* Al1 C2 Li1 Nb4 in P-6m2, No. 187: PET-OMat-S (machine-learned potential) lowest zone-centre optic mode frequency (negative when imaginary) 56.80 cm⁻¹
* K1 La1 S1 Se1 in R3m, No. 160: PBEsol+U+SOC hole eff. mass (directional harmonic avg.) 0.713 m0
* ordered Cd0.75Hg0.25Te in Pmm2, No. 25: HSE06 conduction-band effective mass 0.07 m0
* Ti2WAl2 in P4/mbm: HSE12s density of states within about 0.2 eV of the Fermi energy 0.473 states/eV per atom